We ran r²SCAN on Pt on Sn's site in rutile SnO2 [P42/mnm] (charge 0, atom: Sn with 6 O at 2.05 to 2.07 Å, 3.2 Å from the defect) and found that its net Bader charge on Sn in the ground state is 2.57 e and its change in Sn Bader charge relative to the perfect crystal is -0.01 e.